First-principles data

[Boltzmann equation in r2SCAN+rVV10] orthorhombic LaZn3As3 (Pnma): share of the lattice thermal conductivity that is tunnelling between modes in r2SCAN with dispersion forces at 300 K = 11.68 %, ratio of the best direction's lattice thermal conductivity to the worst's at 300 K by the Boltzmann equation in r2SCAN = 2.26, lattice thermal conductivity in its worst direction at 300 K by the Boltzmann equation in r2SCAN = 1.41 W/(m K), mean width of the phonons, as a share of their frequency, in r2SCAN with dispersion forces at 300 K = 2.5 %, mean lattice thermal conductivity at 300 K by the Boltzmann equation in r2SCAN = 2.11 W/(m K)
[Boltzmann equation in r2SCAN+rVV10] orthorhombic CuGaSeS (I2_12_12_1): share of the lattice thermal conductivity that is tunnelling between modes in r2SCAN with dispersion forces at 300 K = 1.49 %, ratio of the best direction's lattice thermal conductivity to the worst's at 300 K by the Boltzmann equation in r2SCAN = 1.10, lattice thermal conductivity in its worst direction at 300 K by the Boltzmann equation in r2SCAN = 7.28 W/(m K), mean width of the phonons, as a share of their frequency, in r2SCAN with dispersion forces at 300 K = 2.0 %, mean lattice thermal conductivity at 300 K by the Boltzmann equation in r2SCAN = 7.68 W/(m K)
[Boltzmann equation in r2SCAN+rVV10] tetragonal Ag2HgGeTe4 (I-4): share of the lattice thermal conductivity that is tunnelling between modes in r2SCAN with dispersion forces at 300 K = 24.34 %, ratio of the best direction's lattice thermal conductivity to the worst's at 300 K by the Boltzmann equation in r2SCAN = 1.43, lattice thermal conductivity in its worst direction at 300 K by the Boltzmann equation in r2SCAN = 0.32 W/(m K), mean width of the phonons, as a share of their frequency, in r2SCAN with dispersion forces at 300 K = 7.3 %, mean lattice thermal conductivity at 300 K by the Boltzmann equation in r2SCAN = 0.41 W/(m K)
[Boltzmann equation in r2SCAN+rVV10] monoclinic AgCdInSe3 (Cm): share of the lattice thermal conductivity that is tunnelling between modes in r2SCAN with dispersion forces at 300 K = 12.79 %, ratio of the best direction's lattice thermal conductivity to the worst's at 300 K by the Boltzmann equation in r2SCAN = 1.61, lattice thermal conductivity in its worst direction at 300 K by the Boltzmann equation in r2SCAN = 0.63 W/(m K), mean width of the phonons, as a share of their frequency, in r2SCAN with dispersion forces at 300 K = 5.3 %, mean lattice thermal conductivity at 300 K by the Boltzmann equation in r2SCAN = 0.78 W/(m K)
[Boltzmann equation in r2SCAN+rVV10] KDyCdTe3 (Cmcm): share of the lattice thermal conductivity that is tunnelling between modes in r2SCAN with dispersion forces at 300 K = 9.42 %, ratio of the best direction's lattice thermal conductivity to the worst's at 300 K by the Boltzmann equation in r2SCAN = 4.04, lattice thermal conductivity in its worst direction at 300 K by the Boltzmann equation in r2SCAN = 0.37 W/(m K), mean width of the phonons, as a share of their frequency, in r2SCAN with dispersion forces at 300 K = 3.0 %, mean lattice thermal conductivity at 300 K by the Boltzmann equation in r2SCAN = 0.95 W/(m K)
[Boltzmann equation in r2SCAN+rVV10] orthorhombic InGaAlSb3 (Imm2): share of the lattice thermal conductivity that is tunnelling between modes in r2SCAN with dispersion forces at 300 K = 0.27 %, ratio of the best direction's lattice thermal conductivity to the worst's at 300 K by the Boltzmann equation in r2SCAN = 1.65, lattice thermal conductivity in its worst direction at 300 K by the Boltzmann equation in r2SCAN = 10.39 W/(m K), mean width of the phonons, as a share of their frequency, in r2SCAN with dispersion forces at 300 K = 0.6 %, mean lattice thermal conductivity at 300 K by the Boltzmann equation in r2SCAN = 14.76 W/(m K)
[Boltzmann equation in r2SCAN+rVV10] orthorhombic Cs2Mg3Te4 (Ibam): share of the lattice thermal conductivity that is tunnelling between modes in r2SCAN with dispersion forces at 300 K = 13.11 %, ratio of the best direction's lattice thermal conductivity to the worst's at 300 K by the Boltzmann equation in r2SCAN = 1.43, lattice thermal conductivity in its worst direction at 300 K by the Boltzmann equation in r2SCAN = 0.64 W/(m K), mean width of the phonons, as a share of their frequency, in r2SCAN with dispersion forces at 300 K = 2.1 %, mean lattice thermal conductivity at 300 K by the Boltzmann equation in r2SCAN = 0.80 W/(m K)
[Boltzmann equation in r2SCAN+rVV10] chalcopyrite magnesium silicon arsenide: share of the lattice thermal conductivity that is tunnelling between modes in r2SCAN with dispersion forces at 300 K = 0.65 %, ratio of the best direction's lattice thermal conductivity to the worst's at 300 K by the Boltzmann equation in r2SCAN = 1.01, lattice thermal conductivity in its worst direction at 300 K by the Boltzmann equation in r2SCAN = 19.69 W/(m K), mean width of the phonons, as a share of their frequency, in r2SCAN with dispersion forces at 300 K = 0.5 %, mean lattice thermal conductivity at 300 K by the Boltzmann equation in r2SCAN = 19.75 W/(m K)